First-principles data

monoclinic C8HfTa7 (P2/m) by DFT-PBEsol → DOS within ~0.4 eV of E_F 0.296 states/eV per atom